Simulation summary

La4IrPdTe2 (space group P2/m), Vac(Te)^{×} center (site 1 of 2), 32-atom cell
functional: HSE06
density of states N(E) averaged over approximately E_F ± 0.4 eV: 0.527 states/eV per atom

Cr2RhN (space group R3m), (11-20) surface, 8.0 Å film
functional: r²SCAN
density of states N(E) averaged over approximately E_F ± 0.2 eV: 0.974 states/eV per atom

PtZn5Co3 (space group Imm2)
functional: PET-OMat-S (machine-learned potential)
cell volume per atom: 13 Å³/atom

CaLaCo4P4 (space group P4/mmm), (101) surface, 3.5 Å film
functional: vdW-DF-C09
remark: doubtful: it includes the strain energy of another functional's geometry
surface energy γ: 1.8 J/m^2

scheelite-type BaMoO4 (space group I41/a), (001) surface, 9.5 Å film
functional: v2-sregTM
ionization potential (IP): 7.0 eV

In2AlP3 (space group P3m1), Cd(In) center (site 3 of 4), 1 in 16
functional: HSE06
remark: doubtful
net spin magnetization integrated over the cell: 0.000 Bohr magnetons
largest local spin magnetic moment μ_spin: 0.000 Bohr magnetons

Nd2CuZn4Ga3 (space group P-4m2)
functional: SevenNet-l3i5 (machine-learned potential)
cell volume per atom: 19 Å³/atom

Y2BiO2 (space group I4/mmm), In substituting for Bi, 20% In
functional: r²SCAN
density of states N(E) averaged over approximately E_F ± 0.4 eV: 0.218 states/eV per atom

FeCo2PtNi4 (space group P4mm), Fe(Co)^{×} center, 32-atom cell
functional: PBEsol
average outward movement of the atoms coordinating the defect site: 0.010 Å
largest displacement of a host atom: 0.027 Å

K2MgGeSe4, (100)-cut slab, about 12 Å thick (on the ordered crystal's own axes), with S for the outermost Se
functional: PBEsol
mean nearest-neighbour (NN) spacing: 2.594 Å
separation of the outermost nuclei along the surface normal: 10.23 Å
nearest-neighbor distance between a substituted site and the rest of the film: 2.236 Å

TaVSi (space group Pnma), (001) surface, 7.8 Å film
functional: PET-OMat-S (machine-learned potential)
surface energy γ: 2.7 J/m^2

ordered Ta0.5Nb1.5C (space group Pmn21), (100) surface, 7.7 Å film
functional: PET-MAD-S 1.6 (machine-learned potential)
surface energy γ: 3.4 J/m^2

Pt2Si (space group P31m)
functional: HSE12
density of states N(E) averaged over approximately E_F ± 0.4 eV: 0.147 states/eV per atom

VSnS2Se2 (space group P-3m1), Ga(V) center, 1 in 4
functional: r2SCAN+rVV10
substitutional energy: 1.7 eV

HfPt4Se9Te (space group P3m1), Vac(Se)^{×} center (site 6 of 9), 45-atom cell
functional: HSE06+D3(BJ)
density of states N(E) averaged over approximately E_F ± 0.4 eV: 0.172 states/eV per atom

Sb2SeTe2 (space group P-1), 2D sheet, 1 layer
functional: r2SCAN+D3(BJ)
ionization potential (IP): 5.2 eV

CaScSe2 (space group P4/mmm), Hf substituting for Ca, 1 in 8
functional: HSE06
remark: doubtful: it includes the strain energy of another functional's geometry
substitutional energy: 2.1 eV

HfMn2 (space group P63/mmc), (10-10) surface, 8.4 Å film
functional: r²SCAN
remark: doubtful
density of states N(E) averaged over approximately E_F ± 0.2 eV: 0.904 states/eV per atom
spin polarization near the Fermi level: 3.77 %
largest local spin magnetic moment μ_spin: 3.656 Bohr magnetons

NbMoN (space group P4/nmm), (100) surface, 9.2 Å film
functional: r²SCAN
work function Φ: 3.7 eV

Ba5SrZrO8 (space group Immm)
functional: r²SCAN
elastic-constant Debye temperature T_D: 344.1 K

HCrO2 (space group Cc)
functional: LDA
computed largest energy gap near the Fermi level: 1.113 eV
computed HOMO-LUMO energy gap ΔE_HL: 1.113 eV
lab value: HCrO2 (phase not stated): optical gap = 3.0 eV (n-type inner layer of passive film on Cr, pH 8.5 buffer, photocurrent spectroscopy)

BaS3 (space group Aea2), (100) surface, 6.8 Å film
functional: HISS
CBM depth below vacuum: 2.7 eV

InAl5P6 (space group C222), neutral Al vacancy (site 3 of 3), 24-atom cell, from the pure elements
functional: revTPSS
remark: doubtful: it includes the strain energy of another functional's geometry
formation energy E_f: 4.9 eV

MnNi2Zn (space group I4/mmm)
functional: PBEsol
magnetization M: 1.0 μB per atom